DFT results

CH3CH2OH adsorbed on Ir(111) precovered with 11.6 F per nm², 1.03 nm² cell; optB88-vdW//rev-vdW-DF2 (remark: the same calculation in rev-vdW-DF2 missed its lab check on clean surfaces); E_ads (negative if bound) -2.25 eV; shift in adsorption energy vs. the clean surface (positive if weaker) -1.42 eV
gaseous C2HF, name: fluoroacetylene; r²SCAN-D4//ωB97X-D3(BJ) (remark: this method's mean absolute error is over its lab check's limit); IE_v 11.10 eV
4H-SiC(000-1) with bilayer-height steps and H termination away from the reaction site, reaction H(g) + Cl* → HCl(g) (abstraction by a radical) at a surface Si atom at a step's edge, H* on an Si next to the site, 2.62 nm² cell; r²SCAN+rVV10 (remark: not checked against measurements); adsorption energy before reaction (negative if bound) -0.10 eV; reaction energy from separated reactants to separated products 0.24 eV; reaction energy from separated reactants to adsorbed products, before desorption 0.08 eV; desorption energy of the volatile product 0.16 eV
the gas-phase dissociation SiCl2(OH)⁺ → SiCl(OH)⁺ + Cl; ωB97M-V//ωB97X-D3(BJ) (remark: not checked against measurements); dissociation energy D_0 4.61 eV
SnBr2 + Br⁻ channel of DEA to gaseous SnBr3; ωB97M-V//ωB97X-D3(BJ) (remark: not checked against measurements); 0 K thermochemical limit for the reaction -1.85 eV
SrAu5 (#191), structure optimized with r2SCAN; r²SCAN with spin–orbit coupling + Boltzmann transport with a constant mean free path (remark: not checked against measurements); relative resistivity change in a transverse magnetic field (orbital effect, averaged over three axes, B times mean free path of 100 T nm) 2.9 %; relative resistivity change in a transverse magnetic field (orbital effect, averaged over three axes, B times mean free path of 1000 T nm) 63 %; orbital contribution to the longitudinal magnetoresistance at Bλ = 100 T nm, averaged over x, y and z 1.4 %; orbital contribution to the longitudinal magnetoresistance at Bλ = 1000 T nm, averaged over x, y and z 26 %
surface-bound OH on the (111) facet of nickel, surface cell area 0.85 nm²; rev-vdW-DF2; work function at a coverage of 1.2 per nm² 4.78 eV; mean net charge per adsorbate from Bader analysis, coverage 1.2 per nm² -0.53 e; work function at a coverage of 4.7 per nm² 3.29 eV; mean net charge per adsorbate from Bader analysis, coverage 4.7 per nm² -0.56 e; work function at a coverage of 7.1 per nm² 4.35 eV; mean net charge per adsorbate from Bader analysis, coverage 7.1 per nm² -0.52 e
NiAl(110)/w-AlN(0001)/NiAl(110) heterostructure under short-circuit boundary conditions, 8 cation layers thick, CsCl-type NiAl strained to match the film, abrupt interfaces, single domain; PBEsol with a finer k-mesh on r²SCAN+rVV10 geometries (remark: the same calculation in HSE06 missed its lab check; the electrode is strained by up to 6.0%); n-type SBH (polarization away from the interface) 1.90 eV; n-type Schottky barrier with polarisation pointing towards the interface 2.31 eV; hole barrier height for polarization directed away from the interface 2.34 eV; hole injection barrier at the electrode to which the polarization points 1.93 eV
surface-bound MoOBr on (10-11)-oriented hexagonal MoSi2 with silicon termination; rev-vdW-DF2; nearest-neighbour distance from adsorbate Mo to surface Mo 2.39 angstrom; minimum bond length from adsorbed-species molybdenum to surface silicon 2.41 angstrom; minimum bond length from adsorbed-species bromine to surface silicon 2.62 angstrom; minimum bond length from adsorbed-species oxygen to surface silicon 1.70 angstrom; minimum bond length from adsorbed-species oxygen to surface molybdenum 2.17 angstrom; Mo–Br bond length in the adsorbate 2.62 angstrom
a-InGaZnO4, O atom (bonded to 1 Ga and 3 Zn; 3.56 Å from the defect) at an O vacancy (charge +2; the missing O was bonded to 1 In, 1 Ga and 1 Zn; nearest metals In at 2.2 Å, Ga at 2.4 Å, Zn at 2.7 Å, Zn at 2.8 Å and In at 3.2 Å); r²SCAN (remark: not checked against measurements; a learned potential made the glass; without the cell's charged background, about 0.2 eV higher per unit of positive charge; with the core hole its sign may differ); O 1s binding energy shift in the initial-state approximation, relative to the O mean in the pristine film 0.96 eV; O 1s binding energy shift without final-state effects, relative to the same atom in the absence of the defect 0.71 eV
electron-induced heterolytic dissociation TiF2(NH3) → TiF2⁻ + NH3⁺ in the gas phase; B2GP-PLYP-D3(BJ)//ωB97X-D3(BJ) (remark: not checked against measurements); 0 K thermochemical limit for the reaction 10.27 eV
the product complex of the gas-phase ligand exchange SnCl4 + Al(CH3)3 → Sn(CH3)Cl3 + Al(CH3)2Cl, singlet; ωB97X-D3(BJ); ΔS with respect to the free reactants at 298 K and 1 bar -155.2 J/(mol K); chlorine–aluminum interatomic distance for the additional bond joining the reactants 2.40 angstrom; Mayer bond order for the additional inter-reactant Cl-Al bond 0.47; Hirshfeld partial charge summed over the first reactant's atoms -0.06 e
initially bare Si0.5Ge0.5(100), with buckled dimers (p(2×2)), after adsorbing 4.9 HF per nm², removal of one surface atom as SiF3(g), 1.23 nm² cell; r²SCAN+rVV10 (remark: not checked against measurements; a rebuilt layer, which a real surface needn't reach; an upper bound; one random arrangement of the alloy); removal energy at the easiest site found, with any ligands taken from the surface 3.26 eV
pristine Cu(111), N atom (in C3H11AlN; bonded to 3 C and Al) of reacted AlH3(NMe3) (split into C3H11AlN (on Cu) and H (on Cu)), at a coverage of 1.14/nm²; PBEsol ΔSCF on r²SCAN+rVV10 geometries (remark: its lab check passed, but had no case like this; other products may be lower; the hole is probably overscreened in this small cell); Fermi-referenced N 1s XPS binding energy calibrated to a single measured peak 401.45 eV
hydroxylated m-HfO2(-111) with terminal and bridging OH coverages of 2.3 and 2.3 nm⁻², surface O atom (bonded to Hf, and to Hf of the adsorbate; level with the adsorbate-free surface's top heavy atom) beside the adsorbed product of the step (O)2Hf(NEtMe)2* + H2O → (O)2Hf(NEtMe)(OH)* + HNEtMe (earlier: Hf(NEtMe)4 binds at O-H and loses NEtMe as HNEtMe, then the grafted group loses NEtMe as HNEtMe to another O-H), at a coverage of 0.76/nm²; r²SCAN+rVV10 (remark: the product may have lower forms); d(O–Hf) 2.02 angstrom; interatomic distance of the O-Hf bond (substrate to adsorbate) 1.91 angstrom
bare Ru(0001) surface, reaction SiH(NMe2)3 → Si(NMe2)3* + H* (SiH(NMe2)3 = tris(dimethylamino)silane) at a full inhibitor layer of (dimethylamino)trimethylsilane (bound by SiMe3(NMe2) → SiC5H14N* + ½ H2; 1.9 per nm²), 1.57 nm² supercell; r²SCAN+rVV10 (remark: not checked against measurements; from a constrained structure, not a true saddle; the inhibitors move aside, over an unknown barrier; the top may be a constrained point on the way into the layer); energy of the transition state with respect to the separated reactants 0.21 eV